Compound	Space group	System	Method	Remark	Result
Rh2Si	Pnma	Co2Si-type structure, axes b < a < c, in shear on (010) along [001], other stresses relaxed	r²SCAN	-	elastic strain energy per atom at a shear strain of 17.5% 94.5 meV/atom; elastic strain energy per atom at a shear strain of 21% 122.0 meV/atom; elastic strain energy per atom at a shear strain of 24.5% 149.9 meV/atom; elastic strain energy per atom at a shear strain of 28% 177.7 meV/atom; elastic strain energy per atom at a shear strain of 31.5% 204.7 meV/atom
2H-WSe2 (P63/mmc) substitutionally doped with sulfur to 6.7×10²⁰ cm⁻³ (2.08% of the selenium sites)	-	bulk layered material, ordered neutral dopants, lattice constants fixed at pristine r2SCAN+rVV10 values, SOC neglected	TASK on r2SCAN+rVV10 geometries	not checked against measurements	CB velocity ratio (doped/undoped, corrected for zone folding, at the EF expected for 1 e⁻ per dopant) 0.99; fraction of spectral weight remaining in the unfolded conduction band at the one-electron-per-dopant filling level 99 %; S character of the conduction band at the Fermi level corresponding to one electron per dopant 0.3 %; contribution of the replaced host atom to the conduction band before doping, at the Fermi level for one electron per dopant 0.5 %
GaAlSb2	P-4m2	interstitial Mo, an ordered alloy, with the pure elements as reservoirs	r2SCAN+rVV10 with HSE06 band edges	a lower state may be missing; not checked against measurements	formation energy with the Fermi level at midgap 2.96 eV; favored charge state for the Fermi level at the gap center 0.00 e
amorphous indium gallium oxide with an atomic In:Ga ratio of 2:1	-	O atom (bonded to 1 In and 2 Ga; 1.82 Å from the defect) at interstitial H (charge +1; as a hydroxyl; nearest metals Ga at 2.4 Å, In at 2.6 Å, Ga at 2.8 Å, Ga at 2.9 Å and In at 3.0 Å)	r²SCAN	such values missed their lab check; a learned potential made the glass	¹⁷O QCC (C_Q) 5.04 MHz; ηQ 0.81
amorphous Ga2O3	-	O atom (neighbours Ga at 1.77 Å (which has 4 O), Ga at 1.83 Å (4 O), Ga at 2.19 Å (6 O); 3.29 Å from the defect) at an O vacancy holding one H (charge +1; as H on metal; the missing O was bonded to 3 Ga; nearest metals Ga at 1.7 Å, Ga at 1.9 Å, Ga at 2.8 Å, Ga at 2.9 Å and Ga at 3.2 Å)	LAK ΔSCF on r2SCAN geometries	not checked against measurements; a learned potential made the glass; without the cell's charged background, about 0.2 eV higher per unit of positive charge	O 1s core-level shift (CLS) from the mean O binding energy in the pristine film 0.20 eV
H diffusion into the Ni/Si-terminated NiSi(010) surface	-	lattice parameters ordered b < a < c, most weakly bound atom from the H adlayer of 10.4 atoms nm⁻² (6 per cell), remaining adatoms untouched on the surface, moving from its lowest-energy surface site down to its lowest-energy site at 0–2.15 Å depth	BEEF-vdW on rescaled rev-vdW-DF2 geometries	not checked against measurements	overall activation barrier Ea (not ZPE-corrected) 1.08 eV
amorphous gallium zinc oxide with an atomic Ga:Zn ratio of 2:1	-	12 O atoms (those within 4 Å of the defect) at an O vacancy (charge 0; the missing O was bonded to 3 Ga; nearest metals Ga at 1.3 Å, Ga at 1.8 Å, Ga at 2.9 Å, Zn at 3.4 Å and Ga at 3.5 Å)	r²SCAN	not checked against measurements; a learned potential made the glass; includes a lasting rearrangement of the glass	site-averaged initial-state O 1s CLBE shift relative to the same sites without the defect -0.07 eV
magnesium oxide MgO	-	V_Mg-Be_Mg pair, in the lowest-energy configuration along its migration path	GGA-PBEsol	a rival form or path lies close; not checked against measurements	lowest eigenvalue of the elastic dipole tensor in charge state -2, with the Fermi level at the VBM (positive for lattice expansion) -1.2 eV; elastic dipole P_mid (intermediate eigenvalue, positive for outward expansion of the crystal), charge -2, EF = VBM 0.3 eV; largest principal elastic dipole component, q = -2, Fermi level referenced to and set at the VBM (positive sign for lattice dilation) 4.8 eV
Ti2AlN	P63/mmc	interstitial Fe	RPBE on r2SCAN geometries	not checked against measurements	E_sol(Fe) vs. bulk Fe 1.91 eV
the aqueous cleavage of the Ti-O bond of Ti(OH)3-OTi(OH)3 (a cluster model of TiO2) by NH3	-	3 further explicit waters, etchant at 1 mol/L, a path on which the metal first binds the new group	ωB97M-V/SMD//B3LYP-D4	this method missed its lab check; includes the metal's uptake of water; the metal may hold too few waters; forms with a further bridge, which can be much lower, were left out	ΔG of the intermediate vs. separated reactants (bond intact, new ligand other than H2O on the metal, 25 °C) -0.5 kJ/mol; Gibbs free energy of TS2 (Ti–O bond cleavage) relative to the separated reactants at 25 °C 31.7 kJ/mol; G_rel of the product complex (25 °C, reference: infinitely separated reactants) 30.7 kJ/mol
an N vacancy near the interface of SiO2 on the polar faces of GaN	-	0.7 Å into the GaN from interface 2, the N face, (000-1), of GaN against SiO2, at a site bonded to 3 Ga + 1 Si	TASK	one site in one model; the defect moves or rebonds away from this site; includes a wider rearrangement of the stack; the same calculation in HSE06 missed its lab check	Fermi level position above the GaN VBM where the stable charge state changes between +3 and +1 0.99 eV
hydroxylated rutile SnO2(110), with 4.7 terminal OH and 4.7 bridging OH per nm², after replacing 9.3 OH per nm² by Br	-	1.29 nm² cell	r2SCAN+rVV10	sensitive to the slab's thickness	nbb,broken per simulation cell 0
GaAlAs2 (P-4m2) doped with silicon to 6.8×10²⁰ cm⁻³ (6.25% of the aluminum sites)	-	ordered alloy, neutral dopants in a periodic supercell, undoped r2SCAN lattice parameters, without SOC	r²SCAN	the same calculation in HSE06 missed its lab check	calculated shift in bandgap energy from the undoped to the doped crystal (host-like band edges) -0.016 eV
reaction of the F⁻ anion with SiH2(OH)–SnH3 (model compound for SiGeSn) that cleaves the Si–Sn linkage in water	-	extra explicit waters: 3, etchant: 1 M, mechanism: associative	r2SCAN-D4/SMD//B3LYP-D4	this method missed its lab check; no saddle was found, so a constrained structure stands in for it	first transition-state free energy referenced to the reactants at infinite separation (silicon–fluorine bond formation, 25 °C) 34.4 kJ/mol
monoclinic ZrO2	P2_1/c	O_i-Hf_Zr pair, charge +2, atom: O with 2 O at 1.47 to 1.50 Å and 2 Zr at 2.29 to 2.60 Å, part of the defect	HSE06 ΔSCF on r2SCAN geometries	such values missed their lab check	ΔEB(O 1s) relative to the perfect-crystal O site average 6.09 eV
otherwise clean GaAs(110) at ε∥ = +1.5%	-	reaction CH3* + H* → CH4(g) (recombinative desorption) at two bonded surface atoms (Ga-CH3 and As-H), surface supercell of 1.39 nm²	r2SCAN+rVV10	-	Bader charge on the reacting As atom in the transition state -0.57 e; Bader charge on the reacting Ga atom in the transition state 0.86 e; Bader charge on the reacting H atom in the transition state 0.01 e; Bader charge on the reacting C atom in the transition state -0.39 e
breaking of the silicon-oxygen (Si-O) bond of Si(CH2NH2)(OH)2-OSiH3, a cluster model of a low-k film or a silane monolayer, by HF plus H3O⁺ in water	-	associative reaction path, 1 M etchant as a preformed complex, 3 added explicit waters	ωB97M-V/SMD//B3LYP-D4	this method missed its lab check	continuum solvation term of the activation Gibbs energy ΔG‡ at 25 °C -6.4 kJ/mol; ZPE contribution to ΔG‡ at 25 °C 6.4 kJ/mol; thermal enthalpy correction to ΔG‡ (excluding ZPE) at 25 °C -5.2 kJ/mol; entropy term (-TΔS) of the free energy barrier at 25 °C 11.0 kJ/mol
baddeleyite-type HfO2	-	point defect Pd_Hf, charge -3, spin 1/2, about C1 symmetry, nucleus: O with 2 Hf at 1.94 to 2.05 Å and 1 Pd at 2.09 Å, 2.09 Å from the atom with the most spin	HSE	-	p contribution to the site's PAW-sphere spin magnetisation 0.029 electrons
Al(CH2CHCH2)(C2H5)2(ads) → Al(CH2CHCH2)(C2H5)(ads) + C2H5(ads) on NiAl(100) with Al termination	-	-	harmonic transition-state theory on rev-vdW-DF2	this method missed its lab check on barriers	200 °C forward rate constant, log10(k/s⁻¹) 7.9; 300 °C forward rate constant, log10(k/s⁻¹) 8.9; 400 °C forward rate constant, log10(k/s⁻¹) 9.5; log10 of the reverse rate constant in s⁻¹ at 300 °C, per site at unit coverages 1.5; log10 of the probability of reaction per surface impingement from the gas at 300 °C 0.0
Re(0001) with 3.8 O per nm² on its terrace	-	etch step *ReO2 + *O → ReO3(g) (the Re is an adatom, and takes O from the terrace), 1.05 nm² cell	rev-vdW-DF2//r2SCAN+rVV10	not checked against measurements; a higher saddle may lie on the way; the open-shell product is less sure	overall barrier height with desorption, max(Ej − Ei) for state j after state i 4.91 eV
hydroxylated anatase TiO2(001), with 4.7 terminal OH per nm²	-	Ti atom (in Cl2HOTi; bonded to O and 2 Cl, and to 2 O of the surface) of the adsorbed product of the step O-TiCl3* + H2O → O-TiCl2(OH)* + HCl (earlier: TiCl4 binds at O-H and loses Cl as HCl), coverage 0.78 per nm²	HSE06 ΔSCF on r2SCAN+rVV10 geometries	its lab check passed, but had no case like this; the real surface's full reconstruction is left out; the product may have lower forms; less sure for a transition metal in a compound	Ti 2p3/2 relative binding energy (substrate line set to zero) -0.36 eV
clean 2×1-reconstructed Si(001)	-	reaction Ge2H6(g) → Ge2H5* + H* (dissociative adsorption) at facing atoms of two dimer rows (bare Si and bare Si), simulation cell of area 2.36 nm²	r2SCAN+rVV10	its k-points omit Γ, so the gap may be too wide	E_HOMO − E_vac of the slab before the reaction step -5.35 eV; E_LUMO of the slab vs. vacuum (before the step) -4.77 eV
gas-phase dissociative ionization e⁻ + MgCp2(NH3) → MgCp2 + NH3⁺ + 2 e⁻	-	-	PBE0-D3(BJ)//ωB97X-D3(BJ)	not checked against measurements	Eth (thermochemical, 0 K) 10.37 eV
amorphous In-Ga-Zn oxide (In:Ga:Zn = 1:3:6)	-	O atom (bonded to 1 In and 2 Ga; 3.20 Å from the defect) at an O vacancy (charge 0; the missing O was bonded to 1 Ga and 3 Zn; nearest metals Ga at 1.6 Å, Zn at 1.7 Å, Zn at 1.8 Å, Zn at 2.7 Å and Zn at 3.0 Å)	HSE06 on r2SCAN geometries	such values missed their lab check; a learned potential made the glass	¹⁷O QCC (C_Q) 5.19 MHz
16-formula-unit wurtzite CaO supercell with 8 Be_Ca	-	one SQS realization, zero-stress geometry, s.g. P1	r2SCAN+rVV10	not checked against measurements; the wurtzite cell is probably only metastable; the wurtzite cell's phonons weren't tested	lattice constant along the shortest axis 3.494 Å; median of the lattice constants a, b and c 3.502 Å; largest unit cell length 4.941 Å; cell volume per formula unit 23.86 Å^3; maximum displacement d_max from ideal sites 2.46 Å
gaseous V(vinyl)4⁺	-	triplet, rearranged, cation of: tetravinylvanadium	ωB97X-D3(BJ)	-	shortest vanadium–carbon distance 1.952 Å
gaseous SiCl2(PMe3)⁻	-	doublet, in loosely held pieces, anion of: dichloro(trimethylphosphine)silicon	ωB97X-D3(BJ)	-	shortest silicon–chlorine distance 2.209 Å; distance between the silicon and phosphorus atoms 4.913 Å
hydroxylated (101) face of α-cristobalite SiO2 with 4.9 OH nm⁻² present as single silanols	-	band of the O-H stretch of OH bonded to In (one mode per cell) at the reacting site after the step In-O-H* + HfCl4 → In-O-HfCl3* + HCl (earlier: InMe3 binds at O-H and loses Me as CH4, then H2O replaces the grafted group's Me with OH, releasing CH4 (twice)), simulation cell of 1.6 nm²	GGA-PBEsol	such values missed their lab check in r2SCAN+rVV10; another conformer than in r2SCAN+rVV10; the product may have lower forms	harm. freq. 3717 cm⁻¹
dissociation of adsorbed HCOOH into adsorbed HCOO and H on Ir(111) with 1.9 preadsorbed Cp ligands per nm²	-	A = 1.61 nm²	r2SCAN+rVV10//rev-vdW-DF2	the same calculation in rev-vdW-DF2 missed its lab check on clean surfaces' barriers; the layer has a lower arrangement that the search missed	energy barrier for the surface reaction from the adsorbed initial state 0.18 eV; activation barrier for the back reaction starting from separately adsorbed products 1.10 eV
Ga diffusion along the Σ5 (210)[001] symmetric tilt grain boundary in fcc Cu	-	-	r²SCAN	this method missed its lab check	diffusion barrier of the Ga_CuV_Cu pair along [001] 0.51 eV; diffusion barrier of the Ga_CuV_Cu pair along [1-20] 0.53 eV; diffusion barrier of the Ga interstitial or interstitialcy along [001] 0.66 eV
RhAl	Pm-3m	randomly placed Ni atoms on Rh sites, 11.8 per 100 lattice sites, or 24% of the Rh sites	GGA-PBEsol	-	minimum interatomic distance r_min for Ni-Ni pairs 2.94 Å; shortest Ni–Rh distance 2.88 Å; shortest Ni–Al distance 2.47 Å; minimum interatomic distance r_min for Rh-Rh pairs 2.90 Å; shortest Rh–Al distance 2.52 Å; minimum interatomic distance r_min for Al-Al pairs 2.73 Å
HCHO adsorbed on Al-terminated D023-ZrAl3(110)	-	-	detailed balance with unit sticking on rev-vdW-DF2	this method missed its lab check on binding energies	log10 k_des(200 °C) in s⁻¹ -2.2; log10 k_des(300 °C) in s⁻¹ 1.0; log10 k_des(400 °C) in s⁻¹ 3.3